First-principles data

HSE06 run on Ag2CuSnSe4 [I-42m] finished: DOS near EF (about ±0.2 eV) = 0.470 states/eV per atom
BEEF-vdW run on AgIrLa2 [#166], (11-20) surface, film 12.6 angstroms in thickness (remark: doubtful: it includes the strain energy of another functional's geometry) finished: surface formation energy = 0.89 J m⁻²
optB88-vdW run on MoHfSb [#139], Mo_Hf^{0}, 30-atom supercell, elemental reference states (remark: doubtful: it includes the strain energy of another functional's geometry) finished: E_form = 1.82 eV
GGA-PBEsol run on CuLa2LiO2S2 [#115], Cd_Cu, substituted fraction x = 1/4 finished: substitution energy E_sub = 1.58 eV